- Cl6 In2 Rb1 Y1 (space group R3): r2SCAN+rVV10 shifted to the HSE06 gap refractive index at long wavelengths 1.87, electronic permittivity 3.50, refractive index at 589 nm 1.93, birefringence at long wavelengths 0.014, birefringence at 589 nm 0.014, Abbe number 20
- Ca1 La1 P1 (space group I4/mmm): r2SCAN+rVV10 volume 26.2 Å³ per atom
- Ce1 Cs2 F6 Li1 (space group Fm-3m): HSE06 computed least direct gap 5.09 eV
- Mg8RuPt2 (space group Immm): r2SCAN reflectance (450 nm) 55 %, reflectance (550 nm) 60 %, reflectance (633 nm) 58 %, reflectance (650 nm) 59 %
- Mo1 O6 Sn2 (space group P4_2/mnm): r2SCAN+U field gradient Vzz (Sn) 6.58 ×10²¹ V/m², field gradient's asymmetry (Sn) 0.08, field gradient Vzz (Mo) -18.4 ×10²¹ V/m², field gradient's asymmetry (Mo) 0.71, quadrupole coupling size (Mo) 9.77 MHz, highest NQR line (Mo) 2.71 MHz
- Cr1 F6 U1 (space group C2/m): r2SCAN+U site moments (Cr) 3.08 μB, site moments (U) 1.74 μB
- K2 Mg1 Se6 U2 (space group C2/m): HSE06 computed least direct gap 2.04 eV
- Ga1 Mn1 Ni1 Ti1 (space group F-43m): r2SCAN unscreened plasma energy of free electrons 2.14 eV, lowest plasmon 15.81 eV, sunlight absorbed by an opaque piece 44 %, daylight through a 10 nm film 22 %, mean interband ε2 from 800 to 2500 nm 37
- In1 Ru5 Sc2 Si2 (space group P4/mbm), Mössbauer hyperfine parameters of 99Ru: r2SCAN mean isomer shift against Ru metal -0.43 mm/s
- Au4 Ba8 Mg1 (space group C2/m): r2SCAN computed band gap 0.00 eV
- NaVO2(IO3)2·H2O (space group P2_1): r2SCAN+rVV10 mean electron effective mass 5.00 electron masses
- Bi1 In7 Sn5 (space group Cm): r2SCAN plasma frequency 4.47 eV, rms Fermi velocity 7.04 ×10⁵ m/s, resistivity times mean free path 18.8 ×10⁻¹⁶ Ω m², lowest plasma frequency 3.69 eV, highest plasma frequency 5.04 eV, resistivity times mean free path along best axis 15.0 ×10⁻¹⁶ Ω m²